First-principles data

Formula; Symmetry; System; Functional; Remark; Result
NdTeCl; P4/nmm; -; r2SCAN + spin-orbit coupling; The undoped crystal's own electrons and holes change the coefficient by 10 μV/K or more up to 10¹⁸ per cm³ at 600 K and up to 10¹⁹ at 900 K, and the second set's often at heavier doping and lower temperature too. Those values hang on the gap, and on giving electrons and holes the same relaxation time. r2SCAN usually makes a gap too narrow. In the DFT code and without spin-orbit coupling, HSE06 gives these bands a gap of 1.00 eV; "equilibrium electron-hole pair density of the undoped crystal at room temperature 1.8e+15 per cm³; equilibrium electron-hole pair density of the undoped crystal at 600 K 3.7e+17 per cm³; equilibrium electron-hole pair density of the undoped crystal at 900 K 3e+18 per cm³"
BiSiTe3; R-3; conduction-band electrons; r2SCAN + spin-orbit coupling; The undoped crystal's own electrons and holes change the coefficient by 10 μV/K or more up to 10¹⁸ per cm³ at 600 K and up to 10¹⁹ at 900 K, and the second set's often at heavier doping and lower temperature too. Those values hang on the gap, and on giving electrons and holes the same relaxation time. r2SCAN usually makes a gap too narrow. HSE06 gives these bands a gap of 0.39 eV; "thermopower S with 1e+18 carriers/cm³ at 900 K -86 μV/K; thermopower S with 1e+19 carriers/cm³ at 900 K -224 μV/K; thermopower S with 1e+20 carriers/cm³ at 900 K -176 μV/K; thermopower S with 1e+21 carriers/cm³ at 900 K -62 μV/K"
AlPtTa; F-43m; -; DFT-r2SCAN; -; mean longitudinal optical phonon energy 27 meV
SnMn2ZnO6; R3; -; r2SCAN+U and HSE06; -; "max. thickness-shear k² 2.3 %; maximum clamped-film piezoelectric constant e_31,f 0.76 C/m²; maximum piezoelectric energy-harvesting figure of merit (FOM) 4.2 GPa"
PdAgF4; C2/m; -; DFT-r2SCAN; -; magnetic moment per atom 0.0 μ_B/atom
HgLiPO4; P-42_1m; -; DFT-r2SCAN; -; "powder d_eff 2.03 pm/V; d_max for E(2ω) ∥ E(ω) 2.77 pm/V; Miller's delta 0.164 pm/V"
gamma-CuMoO4; P-1; at 600 K; DFT-r2SCAN; -; "phonon thermal conductivity 1.7 W/m-K; phonon thermal conductivity of the isotopically pure crystal 1.7 W/m-K; lattice thermal conductivity including grain-boundary scattering (100 nm grains) 1.6 W/m-K; thermal diffusivity α (lattice only) 0.58 mm²/s; heat capacity at constant volume (C_v) 2.98 MJ/(m³ K); anharmonic phonon line width in % of frequency (heat-capacity-weighted average) 6.9"
layered RhLiO2; -; at 300 kelvin; DFT-r2SCAN; -; "lattice thermal conductivity along the a axis within a single 100 nm grain 7.1 W/m-K; κ_L ∥ b (within one 100 nm grain) 7.1 W/m-K; intragrain lattice thermal conductivity along c for a grain size of 100 nm 2.1 W/m-K"
Nb3SnS6; P6_322; -; DFT-r2SCAN; -; "plasma frequency 2.3 eV; Fermi velocity v_F (rms) 0.38 ×10⁶ m/s; total DOS at the Fermi level (both spins) 0.29 per eV per atom; λ 0.38; transport electron-phonon coupling constant 0.35; λ_tr-weighted median phonon energy 20 meV"
OsInBa2O6; Fm-3m; -; r2SCAN and HSE06; -; total (electronic + ionic) dielectric constant 20
C54 titanium digermanide; Fddd; at 600 kelvin; DFT-r2SCAN; -; "cubic anharmonic force as a percentage of the harmonic force at classical thermal displacements 22; four-phonon scattering as a percentage of all scattering of heat-carrying phonons 12; coherences' conductivity κ_C as a percentage of total lattice thermal conductivity 4"
Nb2Rb4Si8O23; P-1; -; DFT-HSE06; -; "clamped-ion dielectric permittivity ε(∞) 2.61; index of refraction (n) 1.61; birefringence δ 0.022; sub-bandgap reflectance 0.055; electronic polarizability α_e 45.6 Å³ per formula unit"